Computed values

Q: What does GGA-PBE give for the (11-20) surface of PtCuAl4 (R-3m) (4.1 Å film) (remark: doubtful: it includes the strain energy of another functional's geometry)?
A: The specific surface energy is 1.41 J m⁻².